At the rev-vdW-DF2 level, the reaction Al(iPr-amd)(CH3)2* → Al(CH3)2* + iPr-amd* on Al/Cu-terminated θ-CuAl2(101) (iPr-amd: N,N'-diisopropylacetamidinate) (remark: this method puts whole depositions too far uphill) shows a reaction energy relative to isolated adsorbed species, without coadsorbate interactions of -0.01 eV.